Task: estimate the DFT (PBEsol) result for As7 Cd4 P1 (P1).
Answer: ΔE_mix vs. Pna21 CdP2 and Pna21 CdAs2 8.354 meV per atom